Within SevenNet-l3i5 (machine-learned potential), a neutral Si vacancy (site 3 of 3) in La2TiIr3Si4 [P-4m2] (30-atom cell, from the pure elements) is found to have an E_f of 2.3 eV.